Simulation summary

formula, symmetry, system, method, result
Ru4Co5, I4/mmm, -, rSCAN, electronic DOS in a window of about ±0.2 eV centered on the Fermi energy 0.929 states/eV per atom; spin polarisation near the Fermi level -18.70 %; highest spin moment of any atom 1.938 μB
Ag8Ta, I4/mmm, "biaxial ε_∥ = +0.8%, (001) plane", PBEsol, "electronic DOS in a window of about ±0.2 eV centered on the Fermi energy 0.633 states/eV per atom; strain energy 0.350 meV per atom; average in-plane normal stress (+ tensile, − compressive) 0.323 GPa"
Zr2Hf3N4, C2/m, -, MS-B86bl, electronic DOS in a window of about ±0.2 eV centered on the Fermi energy 0.352 states/eV per atom
Cu3Ni5, Cmmm, -, MS-B86bl, electronic DOS in a window of about ±0.2 eV centered on the Fermi energy 0.841 states/eV per atom; spin polarisation near the Fermi level -57.15 %; highest spin moment of any atom 0.618 μB
CoNiCuAl2, P3m1, -, LDA, electronic DOS in a window of about ±0.2 eV centered on the Fermi energy 0.559 states/eV per atom
cubic CaRuO3, Pm-3m, -, r²SCAN+rVV10, electronic DOS in a window of about ±0.2 eV centered on the Fermi energy 0.222 states/eV per atom; spin polarisation near the Fermi level -73.66 %; highest spin moment of any atom 1.265 μB
NiPd3Ti2Ge3, Amm2, "biaxial ε_∥ = +3%, (001) plane", PBEsol, "electronic DOS in a window of about ±0.2 eV centered on the Fermi energy 0.992 states/eV per atom; strain energy 17.82 meV per atom; average in-plane normal stress (+ tensile, − compressive) 6.330 GPa"
CoTi2, I4/mmm, -1.2% axial strain in the [110] direction, HSE03, electronic DOS in a window of about ±0.2 eV centered on the Fermi energy 0.635 states/eV per atom; spin polarisation near the Fermi level 11.41 %; highest spin moment of any atom 1.653 μB; strain energy 1.438 meV per atom; applied uniaxial stress (σ > 0 for tension) -2.125 GPa